Simulation summary

Task: estimate the r²SCAN result for an O atom (bonded to 1 In, 1 Ga and 1 Zn; to 2 In, 1 Ga and 1 Zn without the defect; 3.32 Å from the defect) at interstitial H (charge -1; as a hydroxyl; nearest metals Zn at 2.4 Å, Ga at 2.5 Å, Ga at 2.5 Å, In at 2.7 Å and Zn at 3.2 Å) in amorphous InGaZnO4 (remark: not checked against measurements; a learned potential made the glass; metals trap two of the electrons, and in HSE06 such forms are almost never as stable as charge +1; includes a lasting rearrangement of the glass; without the cell's charged background, about 0.2 eV higher per unit of positive charge; with the core hole its sign may differ).
Answer: initial-state contribution to the O 1s binding energy shift from the average over O atoms in the defect-free film -0.66 eV and initial-state O 1s core-level binding energy shift relative to the same atom in the defect-free structure -0.69 eV